Q: What does DFT (r2SCAN) give for Br substituting for O (site 4 of 6) in TaNbO5 [P2/m] (1 in 20)?
A: The mean distance between the dopant and its 3 nearest neighbours is 2.728 Å and the relative change in volume per atom is 6.686 %.

Task: estimate the DFT (r2SCAN) result for the F_O defect (site 1 of 2) in monoclinic K2 O4 Zn3 [C2/c] (1 in 16) (remark: doubtful: the result may have an error that comes from the set-up or the analysis).
Answer: mean distance between the dopant and its 3 nearest neighbours 2.317 Å

Task: estimate the DFT (r2SCAN) result for the Ta_Hf defect (site 2 of 2) in hexagonal Ga1 Hf4 N2 Sn1 [P-6m2] (1 in 16) (remark: doubtful).
Answer: mean distance between the dopant and its 3 nearest neighbours 2.204 Å

Task: estimate the DFT (r2SCAN) result for Si substituting for O in alpha-PbO2-type SnO2 [Pbcn] (1 in 16) (remark: doubtful: a label or description may not fit the structure that was computed).
Answer: mean distance between the dopant and its 3 nearest neighbours 2.191 Å